- CoPd4In3 (P2/m), -0.8% (001) biaxial strain: r²SCAN electronic density of states near the Fermi level (within about 0.4 eV) 0.388 states/eV per atom, highest spin moment of any atom 1.962 Bohr magnetons, strain energy per atom 1.197 meV per atom, mean in-plane stress (negative in compression) -1.364 GPa
- HfSi5CGe5 (P3m1): vdW-DF3-opt1 electronic density of states near the Fermi level (within about 0.4 eV) 0.306 states/eV per atom
- AuIn2 (Pnma), -1% (010) biaxial strain: SOGGA11 electronic density of states near the Fermi level (within about 0.4 eV) 0.381 states/eV per atom
- C4N5S3 (P-1), at 4 GPa: HSE06+D3(BJ) electronic density of states near the Fermi level (within about 0.4 eV) 0.116 states/eV per atom
- NbMo3SSe7 (P3m1): LDA electronic density of states near the Fermi level (within about 0.4 eV) 0.252 states/eV per atom
- Mn5FeC2 (Pmn21): MS0 electronic density of states near the Fermi level (within about 0.4 eV) 1.053 states/eV per atom
- Nb2W2CN2 (C2), Imm2 configuration: HSE06 electronic density of states near the Fermi level (within about 0.4 eV) 0.276 states/eV per atom
- NbWSe5 (P21/m), +0.8% (100) biaxial strain: TM electronic density of states near the Fermi level (within about 0.4 eV) 0.201 states/eV per atom
- MnFe8Ni3 (Pmmm), at 5 GPa: r²SCAN electronic density of states near the Fermi level (within about 0.4 eV) 0.639 states/eV per atom, spin polarization ratio near the Fermi energy -54.85 %, highest spin moment of any atom 3.459 Bohr magnetons
- Nb10Mo (C2/m): r2SCAN+SOC electronic density of states near the Fermi level (within about 0.4 eV) 1.258 states/eV per atom
- Pt8SbP2 (C2/m): LDA electronic density of states near the Fermi level (within about 0.4 eV) 0.427 states/eV per atom
- Mn2C (Pnnm), spins up-up-down-down: r²SCAN electronic density of states near the Fermi level (within about 0.4 eV) 0.508 states/eV per atom, highest spin moment of any atom 2.622 Bohr magnetons
- Zn3Mg3Se5Te (C2/m): PBEsol electronic density of states near the Fermi level (within about 0.4 eV) 0.270 states/eV per atom
- Ti2Co5NiAl4 (I4/mmm), +1% uniaxial strain along [001]: PBEsol electronic density of states near the Fermi level (within about 0.4 eV) 0.695 states/eV per atom, strain energy per atom 0.766 meV per atom, uniaxial stress (+ tensile, − compressive) 1.343 GPa
- Y5Ti3N8 (R-3m): HISS electronic density of states near the Fermi level (within about 0.4 eV) 0.213 states/eV per atom
- ordered Mg2PdGa0.5Al0.5 (P-6): HSE06 (remark: doubtful: the k-mesh, or the interpolation on it, may be too coarse) electronic density of states near the Fermi level (within about 0.4 eV) 0.276 states/eV per atom